Simulation summary

Formula; Symmetry; System; Method; Remark; Result
dried amorphous SiO₂ surface with strained, exposed Si and a free OH density of 1.4 nm⁻²; -; "F atom (in FN; bonded to N; accepting an H bond from O) of reacted NF3 (split into FNO (with O from the slab, with no bond to the surface) and 2 × F (on Si)), adsorbate coverage of 0.69 per nm²"; r²SCAN on r²SCAN+rVV10 geometries; "one small patch, and a learned potential made the glass; the surface is metastable, as it has a lower form; other products may be lower"; ground-state QTAIM charge of F -0.47 e
amorphous Si3N4 with 4.3 NH2 and 4.3 NH per nm²; -; "F atom (bonded to Si of the surface; accepting an H bond from F) of reacted NF3 (split into N2 (with N from the slab, with no bond to the surface), 2 × F (on Si) and HF (with H from the slab, with no bond to the surface)), coverage 0.86 per nm²"; r²SCAN on r²SCAN+rVV10 geometries; "one small patch, and a learned potential made the glass; the surface is metastable, as it has a lower form; other products may be lower"; "ground-state QTAIM charge of F -0.86 e; final-state Bader charge of F, including the core-hole charge -0.07 e; ΔN_Bader of the adsorbate (core-hole state minus ground state, overestimates charge transfer) 0.16"
H_fcc/Ru(0001) at θ_H = 1; -; "F atom (in HF, which has no bond to the surface; bonded to H) of reacted XeF2 (split into Xe (with no bond to the surface), F (on Ru) and HF (with H from the slab, with no bond to the surface)), adsorbate coverage of 0.99 per nm²"; r²SCAN on r²SCAN+rVV10 geometries; other products may be lower; "ground-state QTAIM charge of F -0.79 e; final-state Bader charge of F, including the core-hole charge -0.09 e; ΔN_Bader of the adsorbate (core-hole state minus ground state, overestimates charge transfer) 0.36"
Ni₃Al; Pm3̄m; bound F–vacancy pair, with the vacancy on the Ni site,, F coordinated by 1 Al and 2 Ni; r2SCAN; run without spin, though r2SCAN would give the crystal moments; "F Bader charge -0.85 e; F Bader volume 9.4 Å3"
hydroxylated alpha-phase Al₂O₃ (0001) with 15.3 × 10¹⁴ bridging OH groups per cm²; -; "F atom (bonded to Al; accepting 2 H bonds from O) of intact adsorbed AlMe2F, adsorbate coverage of 0.73 per nm²"; r²SCAN on r²SCAN+rVV10 geometries; -; "ground-state QTAIM charge of F -0.87 e; final-state Bader charge of F, including the core-hole charge -0.03 e; ΔN_Bader of the adsorbate (core-hole state minus ground state, overestimates charge transfer) 0.10"
Si(100)-(2×1), with one F on each dimer atom; -; "surface F atom (bonded to Si, and to Al of the adsorbate; level with the adsorbate-free surface's top heavy atom) beside reacted AlMe3 (split into C2H6AlF (with F from the slab, on F) and CH3 (on Si)), coverage 0.85 per nm²"; r²SCAN on r²SCAN+rVV10 geometries; other products may be lower; "ground-state QTAIM charge of F -0.90 e; final-state Bader charge of F, including the core-hole charge -0.11 e"
CaF₂; Fm3̄m; O substitutional on F neighboring an O substitutional on F, charge 0, atom: F with 4 Ca at 2.30 to 2.46 Å, 3.1 Å from the defect; r2SCAN; -; "F Bader charge q (ground state) -0.85 e; shift in the QTAIM atomic charge of F from its value in the defect-free crystal 0.00 e"
clean AlN(101̄0) slab; -; "F atom (in F4W; bonded to W; F-W 1.83 Å) of reacted WF6 (split into F4W (on Al and N) and 2 × F (on Al)), adsorbate coverage of 1.08 per nm²"; r²SCAN on r²SCAN+rVV10 geometries; other products may be lower; "ground-state QTAIM charge of F -0.56 e; final-state Bader charge of F, including the core-hole charge 0.05 e; ΔN_Bader of the adsorbate (core-hole state minus ground state, overestimates charge transfer) 0.42"
bare monoclinic HfO2(-111); -; F atom (bonded to 2 Hf of the surface) of reacted NF3 (split into NO (with O from the slab, with no bond to the surface) and 3 × F (on Hf)), coverage 0.76 per nm²; r²SCAN on r²SCAN+rVV10 geometries; other products may be lower; "ground-state QTAIM charge of F -0.77 e; final-state Bader charge of F, including the core-hole charge -0.01 e; ΔN_Bader of the adsorbate (core-hole state minus ground state, overestimates charge transfer) 0.22"
Mo(110), with half a layer of O in threefold hollows (2×1); -; "F atom (bonded to W, and to Mo of the surface; one of 2 alike) of intact adsorbed WF6, coverage 0.89 per nm²"; r²SCAN on r²SCAN+rVV10 geometries; -; "ground-state QTAIM charge of F -0.69 e; final-state Bader charge of F, including the core-hole charge -0.04 e; ΔN_Bader of the adsorbate (core-hole state minus ground state, overestimates charge transfer) 0.55; range (max − min) of F 1s shifts over like atoms in the initial-state approximation 0.30 eV"
one additional F atom incorporated in an amorphous MoN matrix; -; in one cell, at the highest saddle of the easiest endless path, with nearby atoms Mo 2.07, Mo 2.13, N 2.26, N 2.30, N 2.35, Mo 2.40, Mo 2.56 Å away; r2SCAN; a learned potential made the glass; "q_Bader(F) -0.76 e; approximate volume change per added F atom 4.7 Å3; largest single-atom displacement in the host matrix (species: N) 0.42 angstrom"
clean C54 TiSi₂(001) surface; -; "F atom (bonded to Ti of the surface; one of 3 alike) of reacted ClF3 (split into Cl (on Ti) and 3 × F (on Ti)), adsorbate coverage of 0.64 per nm²"; r²SCAN on r²SCAN+rVV10 geometries; "the thin slab distorts; the surface is metastable, as it has a lower form; other products may be lower"; "ground-state QTAIM charge of F -0.66 e; final-state Bader charge of F, including the core-hole charge 0.00 e; ΔN_Bader of the adsorbate (core-hole state minus ground state, overestimates charge transfer) 0.38"
pristine surface of amorphous InGaZnO₄; -; F atom (bonded to B, and to Zn of the surface) of intact adsorbed BF3, adsorbate coverage of 0.86 per nm²; r²SCAN on r²SCAN+rVV10 geometries; one small patch, and a learned potential made the glass; "ground-state QTAIM charge of F -0.83 e; final-state Bader charge of F, including the core-hole charge -0.05 e; ΔN_Bader of the adsorbate (core-hole state minus ground state, overestimates charge transfer) 0.17"
NiSi; Pnma; F interstitial, another low site, F takes a site of Si and pushes that atom out, F next to 1 Si and 2 Ni, host Si displaced off the lattice sites, 0.64 Å from the nearest ideal Si site; r2SCAN; -; "F Bader charge -0.91 e; F Bader volume 9.1 Å3"
Si₀.₅Ge₀.₅(100)(2×1) surface with one hydrogen atom bonded to each end of every dimer; -; F atom (bonded to Si of the surface) of reacted NF3 (split into F2N (on Ge) and F (on Si)), adsorbate coverage of 0.82 per nm²; r²SCAN on r²SCAN+rVV10 geometries; "one random arrangement of the alloy; other products may be lower"; "ground-state QTAIM charge of F -0.86 e; final-state Bader charge of F, including the core-hole charge -0.06 e; ΔN_Bader of the adsorbate (core-hole state minus ground state, overestimates charge transfer) 0.19"
clean (1̄11) face of ZrO₂ in the monoclinic phase; -; "F atom (bonded to Zr of the surface; one of 2 alike) of reacted NF3 (split into NO (with O from the slab, with no bond to the surface) and 3 × F (on Zr)), adsorbate coverage of 0.75 per nm²"; r²SCAN on r²SCAN+rVV10 geometries; other products may be lower; "ground-state QTAIM charge of F -0.69 e; final-state Bader charge of F, including the core-hole charge -0.01 e; ΔN_Bader of the adsorbate (core-hole state minus ground state, overestimates charge transfer) 0.31; range (max − min) of F 1s shifts over like atoms in the initial-state approximation 0.16 eV"
Ir(111) surface with a 1/4 ML (2×2) oxygen overlayer in fcc hollow sites; -; F atom (bonded to Ir of the surface) of reacted CF (split into CO (with O from the slab, on Ir) and F (on Ir)), adsorbate coverage of 0.98 per nm²; r²SCAN on r²SCAN+rVV10 geometries; other products may be lower; "ground-state QTAIM charge of F -0.59 e; final-state Bader charge of F, including the core-hole charge 0.00 e; ΔN_Bader of the adsorbate (core-hole state minus ground state, overestimates charge transfer) 0.46"
clean Si-Co-Si trilayer-terminated CoSi₂(111); -; F atom (bonded to C) of intact adsorbed CF, adsorbate coverage of 0.91 per nm²; r²SCAN on r²SCAN+rVV10 geometries; "at best metastable, as a reacted form is lower; a bond of the surface opens"; "ground-state QTAIM charge of F -0.65 e; final-state Bader charge of F, including the core-hole charge 0.01 e; ΔN_Bader of the adsorbate (core-hole state minus ground state, overestimates charge transfer) 0.66"
rutile TiO2; P42/mnm; F on O's site next to F on O's site, charge +2, atom: F with 3 Ti at 2.11 Å and 3 O at 2.54 to 2.74 Å, part of the defect; r2SCAN; -; F Bader charge q (ground state) -0.78 e
CoAl; Pm3̄m; F interstitial migration, highest saddle point along the three-dimensional migration path, F adjacent to 2 Al and 3 Co; r2SCAN; run without spin, though r2SCAN would give the crystal moments; "F Bader charge -0.99 e; F Bader volume 8.1 Å3"
one additional F atom incorporated in an amorphous TiSi matrix; -; in one cell, at the highest saddle of the easiest endless path, with nearby atoms Si 1.93, Ti 2.13, Ti 2.37, Ti 2.54 Å away; r2SCAN; a learned potential made the glass; "q_Bader(F) -0.94 e; approximate volume change per added F atom 9.9 Å3; largest single-atom displacement in the host matrix (species: Si) 1.62 angstrom"
WN; Pm3̄m; F interstitial, ground-state site, kick-out geometry with F on the N site, F neighbors: 4 W and 1 N, matrix N shifted off-lattice; r2SCAN; -; "F Bader charge -0.80 e; F Bader volume 9.5 Å3"
clean TiN(100) slab; -; "F atom (in F5Mo; bonded to Mo, and to Ti of the surface; one of 4 alike) of the adsorbed product of the step MoF6 → MoF5* + F*, adsorbate coverage of 0.86 per nm²"; r²SCAN on r²SCAN+rVV10 geometries; "the program warned about the relaxation's electronic state; may be in another magnetic state; the product may have lower forms"; "ground-state QTAIM charge of F -0.72 e; range (max − min) of F 1s shifts over like atoms in the initial-state approximation 0.08 eV"